DFT results

| compound | space group | system | functional | result |
|---|---|---|---|---|
| trigonal Sc₃N | P3̄m1 | - | r²SCAN | ρ 3.44 g/cc; ΔE vs. competing phases 24 meV atom⁻¹; energy of cohesion 5.29 eV per atom; electronic density of states at the Fermi level N(EF) 0.46 per eV per atom |
| rhombohedral Ir₂LaBa₄LiO₁₂ | R3̄m | - | r²SCAN | maximum local magnetic moment 1.13 μB; magnetisation μ0M 0.00 T; ferromagnetic stabilization energy relative to the lowest competing magnetic order -54 meV per magnetic atom |
| Sc2Si2N4Se | P21/c | - | r2SCAN+rVV10 | V/N 13.0 Å3/atom |
| hexagonal Ni₅Sc₃La₂ | P6₃/mmc | - | r²SCAN | net magnetization 0.02 μ_B/atom |
| orthorhombic Sc₂SrSiO₆ | Pnma | - | r²SCAN | formation energy from the elements -3.49 eV per atom |
| Be2Sc3O2N3 | Cmc21 | - | r²SCAN | ρ 3.84 g/cc; ΔE vs. competing phases 89 meV atom⁻¹; energy of cohesion 6.38 eV per atom |
| AuCrF7 | P-1 | - | r2SCAN+U+rVV10 | maximum local magnetic moment 1.55 μB; magnetisation μ0M 0.00 T; ferromagnetic stabilization energy relative to the lowest competing magnetic order -3 meV per magnetic atom |
| CaAs2Se4 | P21/c | - | r²SCAN | exfoliation energy per unit area 11.1 meV/Å² |
| monoclinic TiLuO₃ | Cc | - | r2SCAN+U | energy by which the lowest altermagnetic ordering is favored over its best non-AM competitor 0.0 meV per magnetic atom |
| RuCuZn2 | Fm-3m | (110) surface | r²SCAN | WF 4.69 eV |
| tetragonal Fe₃Ba₂O₇ | I4̄ | - | HSE06 | theoretical E_gap 3.57 eV |
| (112̄2)-oriented trigonal AlGaZnAs₂Se surface | P3m1 | - | r²SCAN | γ_surf 0.84 J m-2 |